Mg3Hg4S5Se2 [R3m]
functional: PBEsol+D3
conduction-band effective mass: 0.07 mₑ

RbTlAu2I4 [I222]
functional: rev-vdW-DF2
remark: doubtful
conduction-band effective mass: 1.27 mₑ

PtPbF6 [R-3]
functional: HSE12s
remark: doubtful: it relaxed to a cell whose proportions differ from the given one's by over 8%
conduction-band effective mass: 0.82 mₑ

Mg2PbSnTe4 [P2/m]
functional: TASK
conduction-band effective mass: 0.22 mₑ

BaSr3Ag4Se6 [Cm]
functional: r2SCAN+D3(BJ)-ATM
conduction-band effective mass: 0.19 mₑ

GaAlPSb [I212121]
functional: GGA-PBEsol
conduction-band effective mass: 0.11 mₑ

InGaTe5 [Cmc21]
functional: mTASK
conduction-band effective mass: 0.35 mₑ

SrLiN [I4mm]
functional: r2SCAN meta-GGA
conduction-band effective mass: 0.27 mₑ

Sn3O2I2 [C2/m]
functional: SCAN+rVV10
conduction-band effective mass: 0.30 mₑ

Cd2Be3STe4 [R3m]
functional: GGA-PBEsol
conduction-band effective mass: 0.19 mₑ

Li2Al2Se3Te [C2]
functional: GGA-PBEsol
conduction-band effective mass: 0.35 mₑ

Ga3Al3P2As4 [P3m1]
functional: r2SCAN meta-GGA
conduction-band effective mass: 0.18 mₑ

SrLaAsS [R3m]
functional: DFT-LDA
conduction-band effective mass: 0.33 mₑ

CsYSe2 [P-3m1]
functional: r2SCAN meta-GGA
conduction-band effective mass: 0.51 mₑ

Pb2TeBrCl [C2/m]
functional: rSCAN
conduction-band effective mass: 0.25 mₑ

Sr2CuInO3S [P4/nmm]
functional: AM05
conduction-band effective mass: 0.22 mₑ